Computed values

Within rev-vdW-DF2, a neutral C vacancy (site 1 of 2) in graphite (C) in P63/mmc (36-atom cell) is found to have an avg. 1NN radial relaxation around the defect (+ outward, − inward) of 0.042 Å and a maximum change in position of a host atom of 0.042 Å.
A neutral selenium-on-tellurium antisite in CdPbSeTe in R3m, #160 (under +3% of biaxial strain in the (0001) plane (on the ordered crystal's own axes), 28-atom cell) was studied in PBEsol, where its avg. 1NN radial relaxation around the defect (+ outward, − inward) equals -0.130 Å and its maximum change in position of a host atom equals 0.188 Å.
A neutral Sc vacancy in TlScS2 in P63/mmc (under +1% of biaxial strain in the (0001) plane, 32-atom cell) was studied in PBEsol, where its avg. 1NN radial relaxation around the defect (+ outward, − inward) equals 0.010 Å and its maximum change in position of a host atom equals 0.657 Å.
Within PBE+D3(BJ), a neutral selenium-on-tantalum antisite in S<sub>3</sub>SeTaW in P3m1, #156 (24-atom cell) is found to have an avg. 1NN radial relaxation around the defect (+ outward, − inward) of 0.104 Å and a maximum change in position of a host atom of 0.126 Å.
Within PBE, a neutral gallium-on-indium antisite (site 2 of 2) in GaIn<sub>2</sub>O<sub>6</sub>Sc in R3, #146 (40-atom cell) is found to have an avg. 1NN radial relaxation around the defect (+ outward, − inward) of -0.117 Å and a maximum change in position of a host atom of 0.155 Å.
Within PBE, a neutral Be vacancy defect (Vac_Be) in BeCdSi2P4 in I-4, #82 (supercell of 32 atoms) is found to have an avg. 1NN radial relaxation around the defect (+ outward, − inward) of -0.064 Å and a maximum change in position of a host atom of 0.079 Å.
Within PBEsol, a neutral zinc-on-gallium antisite in Ga<sub>4</sub>MgO<sub>8</sub>Zn in F-43m, #216 (28-atom cell) is found to have an avg. 1NN radial relaxation around the defect (+ outward, − inward) of 0.051 Å and a maximum change in position of a host atom of 0.057 Å.
Within PBE+D3(BJ), a neutral selenium-on-sulfur antisite in ordered GaSe<sub>0.75</sub>S<sub>0.25</sub> in P3m1, #156 (32-atom cell) is found to have an avg. 1NN radial relaxation around the defect (+ outward, − inward) of 0.037 Å and a maximum change in position of a host atom of 0.037 Å.
Within PBE, a neutral germanium vacancy defect (site 4 of 4) in ordered Sn<sub>0.125</sub>Si<sub>0.375</sub>Ge<sub>0.5</sub> in P3m1, #156 (32-atom cell) is found to have an avg. 1NN radial relaxation around the defect (+ outward, − inward) of -0.183 Å and a maximum change in position of a host atom of 0.639 Å.
A neutral germanium vacancy defect in CGe<sub>2</sub>Si<sub>3</sub> in I-4m2, #119 (30-atom cell) was studied in LDA, where its avg. 1NN radial relaxation around the defect (+ outward, − inward) equals -0.381 Å and its maximum change in position of a host atom equals 0.554 Å.
Within PBE+D3(BJ), a neutral selenium-on-tellurium antisite (site 2 of 5) in Bi<sub>3</sub>SbSeTe<sub>5</sub> in P1, #1 (30-atom cell) is found to have an avg. 1NN radial relaxation around the defect (+ outward, − inward) of -0.084 Å and a maximum change in position of a host atom of 0.109 Å.
A neutral arsenic-on-aluminum antisite (site 1 of 3) in Al<sub>3</sub>As<sub>2</sub>Ga<sub>3</sub>P<sub>4</sub> in Pmm2, #25 (24-atom cell) was studied in PBE, where its avg. 1NN radial relaxation around the defect (+ outward, − inward) equals 0.131 Å and its maximum change in position of a host atom equals 0.137 Å.
A neutral silicon vacancy defect in low quartz (silicon dioxide) (27-atom cell) was studied in PBE, where its avg. 1NN radial relaxation around the defect (+ outward, − inward) equals -0.083 Å and its maximum change in position of a host atom equals 0.461 Å.
Within PBEsol, a neutral zirconium vacancy defect in Al<sub>2</sub>HfNi<sub>2</sub>Zr in P-62m, #189 (36-atom cell) is found to have an avg. 1NN radial relaxation around the defect (+ outward, − inward) of -0.069 Å and a maximum change in position of a host atom of 0.244 Å.
Within r2SCAN, a neutral Mo-on-Zr antisite (site 2 of 3) in Zr3WMo2N6 in P1 (36-atom cell) is found to have an avg. 1NN radial relaxation around the defect (+ outward, − inward) of -0.026 Å and a maximum change in position of a host atom of 0.082 Å.
A neutral silicon vacancy defect (site 7 of 10) in GeSi<sub>5</sub> in P3m1, #156 (36-atom cell) was studied in PBE, where its avg. 1NN radial relaxation around the defect (+ outward, − inward) equals -0.186 Å and its maximum change in position of a host atom equals 0.245 Å.
Within PBE, a neutral germanium vacancy defect (site 1 of 3) in Ge<sub>3</sub>Se<sub>2</sub>SnTe<sub>2</sub> in Pm, #6 (32-atom cell) is found to have an avg. 1NN radial relaxation around the defect (+ outward, − inward) of 0.219 Å and a maximum change in position of a host atom of 0.234 Å.
Within r2SCAN, a neutral platinum vacancy defect (next to 6 Ga and 6 Pt) in Ga<sub>3</sub>Pt<sub>5</sub> in Cmmm, #65 (32-atom cell) is found to have an avg. 1NN radial relaxation around the defect (+ outward, − inward) of -0.058 Å and a maximum change in position of a host atom of 0.159 Å.
Within r2SCAN, a neutral thallium-on-platinum antisite in PtTl<sub>2</sub> in I4/mcm, #140 (24-atom cell) is found to have an avg. 1NN radial relaxation around the defect (+ outward, − inward) of 0.114 Å and a maximum change in position of a host atom of 0.144 Å.
A neutral indium vacancy defect (11-fold site) in Ag<sub>2</sub>In<sub>3</sub> in P-3m1, #164 (30-atom cell) was studied in PBEsol, where its avg. 1NN radial relaxation around the defect (+ outward, − inward) equals -0.088 Å and its maximum change in position of a host atom equals 0.285 Å.
A neutral chlorine vacancy defect in Bi<sub>2</sub>ClLuO<sub>4</sub> in P4/mmm, #123 (32-atom cell) was studied in PBE, where its avg. 1NN radial relaxation around the defect (+ outward, − inward) equals 0.004 Å and its maximum change in position of a host atom equals 0.020 Å.
A neutral Al vacancy (site 5 of 5) in InAl5N6 in Cm (36-atom cell) was studied in PBE, where its avg. 1NN radial relaxation around the defect (+ outward, − inward) equals 0.283 Å and its maximum change in position of a host atom equals 0.307 Å.
Within r²SCAN+D3(BJ), a neutral molybdenum-on-tantalum antisite (site 2 of 2) in MoS<sub>8</sub>Ta<sub>2</sub>Ti in Pmm2, #25 (24-atom cell) is found to have an avg. 1NN radial relaxation around the defect (+ outward, − inward) of -0.026 Å and a maximum change in position of a host atom of 0.053 Å.
A neutral Ge vacancy in W3Ge2Si4 in I4/mmm (36-atom cell) was studied in PBE, where its avg. 1NN radial relaxation around the defect (+ outward, − inward) equals -0.064 Å and its maximum change in position of a host atom equals 0.183 Å.